First-principles data

Q: What does DFT (LDA) give for Al substituting for Ge in La4Ge2As in I-42d (1 in 8)?
A: The average DOS within approximately ±0.4 eV of the Fermi level is 0.717 states/eV per atom.

Task: estimate the DFT-r2SCAN result for the Mn$_\text{V}$ defect in L10 VRh (1 in 16).
Answer: average DOS within approximately ±0.4 eV of the Fermi level 0.946 states/eV per atom

Task: estimate the MS0 result for the V$_\text{Au}^{0}$ defect in tetragonal Au1 Si2 Sr1 Zn1 in I$\bar{4}$m2 (25-atom cell).
Answer: average DOS within approximately ±0.4 eV of the Fermi level 0.241 states/eV per atom

Q: What does DFT-r2SCAN give for the H$_\text{i}^{0}$ defect in monoclinic Ca3 Ga5 in P2$_1$/m (32-atom cell)?
A: The average DOS within approximately ±0.4 eV of the Fermi level is 0.289 states/eV per atom.

Q: What does DFT (LDA) give for Pt substituting for Si (10-fold site) in Ta5Si3 in Fmmm (1 in 12)?
A: The average DOS within approximately ±0.4 eV of the Fermi level is 0.360 states/eV per atom.

Q: What does DFT-HSE06 give for Au substituting for Fe in FeB in Cmcm (1 in 12)?
A: The average DOS within approximately ±0.4 eV of the Fermi level is 0.212 states/eV per atom, the spin polarization near E$_F$ is -25.28 %, the net magnetic moment of the simulation cell (spin only) is 31.61 Bohr magnetons and the maximum site-projected spin moment is 3.120 Bohr magnetons.

Task: estimate the BEEF-vdW result for the Cu$_\text{Co}$ defect (site 2 of 2) in tetragonal Co4 Rh3 in I4/mmm (1 in 20).
Answer: average DOS within approximately ±0.4 eV of the Fermi level 1.331 states/eV per atom, spin polarization near E$_F$ -24.82 %, net magnetic moment of the simulation cell (spin only) 37.64 Bohr magnetons and maximum site-projected spin moment 1.754 Bohr magnetons

Task: estimate the rev-vdW-DF2 result for a neutral Si-on-Sn antisite (site 4 of 5) in Si6GeSn5 in Cm (36-atom cell).
Answer: average DOS within approximately ±0.4 eV of the Fermi level 0.123 states/eV per atom

Q: What does DFT-r2SCAN give for Cd substituting for Sn in Pd2AuSn in P4/mmm (1 in 8)?
A: The average DOS within approximately ±0.4 eV of the Fermi level is 0.418 states/eV per atom.

Task: estimate the r2SCAN+SOC result for Cd substituting for Al in V6AlSn in Pm-3 (1 in 4).
Answer: average DOS within approximately ±0.4 eV of the Fermi level 1.271 states/eV per atom

Task: estimate the DFT-r2SCAN result for monoclinic Au1 Ga3 Hf3 in C2/m.
Answer: average DOS within approximately ±0.4 eV of the Fermi level 0.494 states/eV per atom

Q: What does mBEEF give for a neutral Sc vacancy in a sheet of ScTe3 (32-atom cell) (remark: doubtful)?
A: The average DOS within approximately ±0.4 eV of the Fermi level is 0.405 states/eV per atom.

Q: What does r2SCAN+SOC give for α′-Ag$_3$In?
A: The average DOS within approximately ±0.4 eV of the Fermi level is 0.285 states/eV per atom.

Task: estimate the DFT-r2SCAN result for orthorhombic Al1 Co2 Cu3 Ni6 in Immm.
Answer: average DOS within approximately ±0.4 eV of the Fermi level 0.764 states/eV per atom, spin polarization near E$_F$ -57.26 % and maximum site-projected spin moment 1.932 Bohr magnetons

Q: What does DFT-r2SCAN give for the Mo$_\text{Ti}$ defect in monoclinic Ta5 Ti1 in P2$_1$/m (1 in 4)?
A: The average DOS within approximately ±0.4 eV of the Fermi level is 1.292 states/eV per atom.

Q: What does TM give for the Bi$_\text{Te}$ defect (site 3 of 4) in trigonal Hf1 Sn1 Te4 in P3m1 (1 in 16)?
A: The average DOS within approximately ±0.4 eV of the Fermi level is 0.407 states/eV per atom.